Compound, System, Functional, Remark, Deformation energy of the surface [eV], Deformation energy of the adsorbate [eV], Interaction energy of the deformed adsorbate and surface [eV], Nonlocal dispersion term of the adsorption energy [eV]
"SiHMe3 adsorbed on bare NiSi(010), in the setting Pnma, whose b is the shortest axis", "coverage 0.89 × 10¹⁴ cm⁻², molecular state", r2SCAN+rVV10, "the thin slab distorts; the surface is metastable, as it has a lower form", 0.09, 0.12, -1.10, -0.36